{"formula": "ZrB2", "sg": "P6/mmm", "case": "Fe on Zr's site", "xc": "RPBE on r2SCAN geometries", "remark": "not checked against measurements; may not be converged with the cell's size", "solution energy (against bulk Fe and bulk Zr) [eV]": 3.80}
{"formula": "bare W(110) surface", "case": "I atom (bonded to 3 W of the surface) of reacted HI (split into I (on W) and H (on W)), adsorbate coverage of 0.88 per nm²", "xc": "PBEsol ΔSCF on r2SCAN+rVV10 geometries", "remark": "not checked against measurements; other products may be lower", "core-level I 3d5/2 binding-energy shift (relative to I bonded to H in gaseous HI, after adding the adsorbate-free surface's work function) [eV]": -2.32}